When the transition state of the gas-phase ligand exchange WH2Cp2 + SiCl4 → WHCp2Cl + SiHCl3 (on the singlet potential energy surface) is calculated with ωB97X-D3(BJ), the d(W–H) of the breaking bond is 2.20 angstrom, the bond order (Mayer) of the W–H bond undergoing cleavage is 0.25, the d(Si–Cl) of the breaking bond is 2.35 angstrom, the bond order (Mayer) of the Si–Cl bond undergoing cleavage is 0.66, the length of the forming W–Cl bond is 3.04 angstrom and the Mayer bond order between the bond-forming W and Cl atoms is 0.40.